Calculated properties

Within DFT-r2SCAN, Pb on In's site in bixbyite In2O3 in Ia-3 (charge +1, on the In site with 6 O at 2.13 to 2.23 Å) (remark: such values missed their lab check, which had only other elements) is found to have an initial-state In 3d binding-energy shift from the perfect crystal (mean over 6 atoms 3.4 Å from the defect's centre) of 0.42 eV and an initial-state In 3d binding-energy shift from the perfect crystal (one atom 3.9 Å from the defect's centre) of 0.33 eV.